DFT results

MoNbZr in P3m1
functional: DFT (PBEsol)
energy of formation: 0.02 eV/atom